DFT results

Q: What does B3LYP-D4/C-PCM give for the first intermediate along the water-hydrolysis pathway of the Si-O bond of SiF$_3$-OSi(OH)$_3$ (SiO$_2$ cluster) in aqueous solution (no further explicit waters, etchant at 1 mol/L, associative path; at this point: adduct)?
A: The Si(central)–O(leaving) bond length is 1.621 Å.

Task: estimate the r2SCAN meta-GGA result for an O vacancy near the interface of HfO2 on GaN(0001) (3.0 Å into the amorphous HfO2 from interface 1, the Ga face, (0001), of GaN against HfO2, at a site bonded to 3 Hf) (remark: one site in one model; shallow levels aren't counted; the defect moves or rebonds away from this site; a lower structure may be missing).
Answer: charge state stable throughout the band gap of GaN 2 e

Q: What does r2SCAN meta-GGA give for the recoil ejection of TiCl from the surface of (100)-oriented TiN with 11.2 × 10¹⁴ chlorine atoms/cm² added to its bare surface (TiCl kicked collectively along the outward normal, 1 Ti–N + 4 Ti–Cl bonds to the surface, Ti depth 2.28 Å below the top atom, cell area 0.71 nm², 0 K) (remark: not checked against measurements)?
A: The energy required to fully detach neutral TiCl without re-optimisation of either fragment is 8.30 eV.

Q: What does LAK on r2SCAN geometries give for an O atom (bonded to 3 In and 1 Ga at 1.86 to 2.61 Å) in In-Ga-Zn oxide (amorphous, 10:1:1 metal atomic ratio) (defect-free quenched configuration #5) (remark: such values missed their lab check; a learned potential made the glass)?
A: The ¹⁷O C_Q is 2.44 MHz.

Task: estimate the optB86b-vdW result for a parallel bilayer of GaSe-type InS on ZrSe2 in AbC CaaC stacking (site letters run upward, cations lowercase and anions uppercase, layers constrained to equal in-plane lattice constants) (remark: not checked against measurements).
Answer: potential step ΔV (upper minus lower vacuum) 76.7 mV

Q: What does PBE0-D3(BJ)//ωB97X-D3(BJ) give for the gas-phase dissociative ionization e⁻ + TeMe(NHtBu) → TeMe⁺ + NHtBu + 2 e⁻ (remark: not checked against measurements)?
A: The thermodynamic energy threshold E$_{thr}$ at 0 K is 10.30 eV.

Q: What does r2SCAN ΔSCF give for an O atom (neighbours Ga at 1.86 Å (which has 4 O), Ga at 1.89 Å (3 O), Ga at 2.15 Å (5 O); 3.18 Å from the defect) at an O vacancy holding one H (charge -1; as H on metal; the missing O was bonded to 3 Ga and 1 Zn; nearest metals Ga at 1.6 Å, Ga at 1.7 Å, Ga at 2.3 Å, Zn at 2.6 Å and Ga at 3.4 Å) in amorphous Ga-Zn mixed oxide with a molar Ga-to-Zn ratio of 5:1 (remark: not checked against measurements; a learned potential made the glass; metals trap two of the electrons; without the cell's charged background, about 0.2 eV higher per unit of positive charge)?
A: The oxygen 1s core-level binding energy minus its mean value in the film without defects is -0.89 eV.

Task: estimate the r2SCAN meta-GGA result for bulk SnO$_2$ (P42/mnm) in which I substitutes for 2.08 mol% of the O (dopant density 1.1×10²¹ cm⁻³) (periodic array of neutral dopants, undoped r2SCAN lattice, site symmetry m, no SOC) (remark: not checked against measurements; another form is close in energy, and other methods may prefer it; the Fermi level is uncertain).
Answer: Fermi level position above the CBM 1.296 eV